First-principles data

With r2SCAN meta-GGA, we obtain for YScAl$_2$N$_4$ (#47) (remark: doubtful: the cell and its end members may not have kept one structure) a ΔE$_{mix}$ vs. Pmmm YSc$_3$N$_4$ and Pmmm YAl$_3$N$_4$ of 164.2 meV/atom.